The reaction C4H12NOSi* + H* → C4H13NOSi at a full inhibitor layer of bis(dimethylamino)dimethylsilane (bound by SiMe2(NMe2)2 + H* → SiC4H12N* + C2H7N; 1.8 per nm²) on amorphous Al₂O₃ with 7.2 OH/nm² (A = 1.11 nm² per cell) was studied in transition-state theory on r2SCAN+rVV10 (remark: this method missed its lab check on layers' densities and losses; one patch of a glass that a learned potential made; the slab has a lower form), where its Arrhenius E_a of the forward reaction at 250 °C equals 0.34 eV, its log10 of the forward Arrhenius prefactor in s⁻¹ at 250 °C equals 12.9, its log10 of the forward rate coefficient in s⁻¹ at 250 °C equals 9.7, its log10 of the rate constant of the reverse reaction in s⁻¹ at 250 °C equals 12.7, its Arrhenius activation energy for product desorption into the gas phase at 250 °C equals 1.29 eV and its log10 of the attempt frequency for desorption of the volatile product in s⁻¹ at 250 °C equals 18.9.